Computed values

formula & symmetry & case & functional & remark & result \\
\hline
CsSrH2F & P4/mmm & at 0.5 GPa & r²SCAN & - & mean atomic volume 22 Å³/atom \\
CaCo2SiP & I4mm & - & r²SCAN & - & lattice parameter a 3.804 Å; cell length c 9.781 Å; D$_{calc}$ 5.091 g/cm3; mean distance to the closest neighbouring atom 2.375 Å \\
Pt & No. 166 & - & HSE06 & - & density of electronic states g(E) within roughly 0.2 eV on either side of the Fermi level 1.186 states/eV per atom; Fermi-surface average of v$_{F}$ 5.381 10⁵ m/s \\
Y$_{6}$Pt$_{3}$AlGa$_{2}$ & No. 5 & - & PET-OMat-S (machine-learned potential) & - & G$_{VRH}$ 22.23 GPa; Hill-averaged Young's modulus 60.87 GPa; highest Gamma-point phonon wavenumber of the calculated cell 284.7 1/cm; ν (Hill average) 0.369; polycrystalline longitudinal elastic wave velocity v$_{l}$ 3.740 km s⁻¹; transverse wave speed c$_{T}$ in a polycrystalline solid 1.703 km s⁻¹ \\
Ru2Pt3 & R-3m & +1.6% biaxial strain in the (0001) plane & BEEF-vdW & - & mean atomic volume 15 Å³/atom \\
Ag$_{2}$InAlSeS$_{3}$ & No. 1 & - & HSE06 & - & calculated VBM–CBM gap 2.1 eV \\
ScInS$_{2}$ & No. 160 & - & r²SCAN & - & m$_{h}$* (harmonic average over directions) 0.316 m0 \\
Ti$_{2}$Ge$_{2}$O$_{7}$ & No. 12 & - & TM & - & calculated VBM–CBM gap 0.0 eV \\
Li$_{2}$ZnSnS$_{4}$ & No. 121 & - & LDA & - & C13 37.60 GPa; C33 62.12 GPa; C44 22.13 GPa; ν (Hill average) 0.327; polycrystalline longitudinal elastic wave velocity v$_{l}$ 4.745 km s⁻¹; transverse wave speed c$_{T}$ in a polycrystalline solid 2.407 km s⁻¹ \\
MoVS2Se2 & P3m1 & at 4 GPa & HSE12s & - & calculated VBM–CBM gap 0.0 eV \\
Ga$_{7}$P$_{2}$AsSb$_{4}$ & No. 160 & - & PET-OMAD-S (machine-learned potential) & - & C44 27.16 GPa; ν (Hill average) 0.273; calculated Vickers hardness (empirical relation) 4.580 GPa; polycrystalline longitudinal elastic wave velocity v$_{l}$ 4.300 km s⁻¹; transverse wave speed c$_{T}$ in a polycrystalline solid 2.404 km s⁻¹; Θ$_{D}$ (elastic) 272.0 K \\
Ta3Nb3As3Sb2P & C2 & -0.75% biaxial strain in the (001) plane & HSE06 & - & mean atomic volume 18 Å³/atom \\
SnGe$_{9}$Si$_{2}$ & No. 156 & - & PET-MAD-S 1.6 (machine-learned potential) & - & C44 31.64 GPa; ν (Hill average) 0.248; calculated Vickers hardness (empirical relation) 5.747 GPa; polycrystalline longitudinal elastic wave velocity v$_{l}$ 4.814 km s⁻¹; transverse wave speed c$_{T}$ in a polycrystalline solid 2.786 km s⁻¹; Θ$_{D}$ (elastic) 322.0 K \\
ordered Sn$_{0.5}$Ge$_{2.5}$C & No. 160 & +0.75% biaxial strain in the (0001) plane & r²SCAN & - & minimum optical phonon frequency ω$_{min}$ at the Γ point (imaginary modes negative) 52.80 1/cm \\
Sc$_{3}$Cu$_{4}$Si$_{2}$ & No. 189 & - & PBEsol & - & mean atomic volume 15 Å³/atom \\
La2CdCu & Amm2 & - & PBEsol & - & bulk modulus B$_{0}$ 41 GPa \\
Al4TeS3 & Cm & - & PET-MAD-S 1.6+D3(BJ) (machine-learned potential) & - & G$_{VRH}$ 20.11 GPa; Hill-averaged Young's modulus 50.19 GPa; highest Gamma-point phonon wavenumber of the calculated cell 453.6 1/cm; enthalpy of mixing ΔH$_{mix}$ from the P$\bar{3}$m1 end members AlTe and AlS 48.50 meV atom⁻¹; ν (Hill average) 0.248 \\
Fr2AgCl5 & P4/mmm & - & r²SCAN & - & bulk modulus B$_{0}$ 12 GPa \\
antiperovskite Ca$_{3}$SnO & No. 221 & -4.5% uniaxial strain along [111] & GAM & without LO-TO splitting & highest-frequency Γ mode without LO–TO splitting 287 1/cm \\
Cd$_{2}$Hg$_{4}$Se$_{3}$S$_{3}$ & No. 1 & - & r²SCAN & - & formation energy from the elements -0.4 eV per atom \\
GdVO$_{4}$ & No. 125 & -3% uniaxial strain along [110] & PBEsol & - & maximum local spin moment 6.877 μ_B; total energy per atom referenced to zero strain 4.831 meV atom⁻¹; stress along the uniaxial loading direction (positive for tension) -4.378 GPa \\
ZrSn3Te5Se3 & P1 & - & rVV10 & - & mean interatomic distance between tellurium and its 3 nearest neighbouring atoms 3.048 Å \\
Sn$_{2}$Pb$_{2}$SSe$_{3}$ & No. 160 & - & r²SCAN & without LO-TO splitting & highest-frequency Γ mode without LO–TO splitting 206 1/cm \\
Sr$_{3}$Bi$_{2}$Se$_{6}$ & No. 166 & - & r2SCAN+D3(BJ) & without LO-TO splitting & highest-frequency Γ mode without LO–TO splitting 204 1/cm \\
PdNiAgSn & I-4m2 & - & PBEsol & - & ρλ figure of merit for c-axis transport 7.775 10⁻¹⁶ Ω m² \\
Fe$_{3}$GaAl$_{2}$ & No. 123 & - & PBEsol+SOC & doubtful & density of electronic states g(E) within roughly 0.2 eV on either side of the Fermi level 1.352 states/eV per atom; maximum local spin moment 0.670 μ_B; magnitude of the largest atomic orbital magnetic moment 0.035 μ_B \\
V5Ge & Cmmm & at 5 GPa & mBEEF & - & mean atomic volume 13 Å³/atom \\
LiVF$_{6}$ & No. 12 & - & PBEsol & - & total (electronic + ionic) dielectric constant 8 \\
NbRh$_{2}$Al & No. 123 & - & r2SCAN+rVV10 & - & mean atomic volume 14 Å³/atom \\
PdNiGa & No. 129 & - & PET-OMat-S (machine-learned potential) & - & C44 32.21 GPa; ν (Hill average) 0.387 \\
La$_{2}$PtAl$_{3}$ & No. 166 & - & r²SCAN & - & phonon-induced electrical resistivity parallel to the basal plane at 300 K 33.70 uOhm cm; ρ$_{ph}$(300 K) along c 27.89 uOhm cm; electron-phonon coupling constant λ 0.497; electron mean free path at 300 K 5.740 nm \\
YInAl$_{2}$N$_{4}$ & No. 82 & +4.5% biaxial strain in the (001) plane & B3PW91 & - & mean atomic volume 13 Å³/atom \\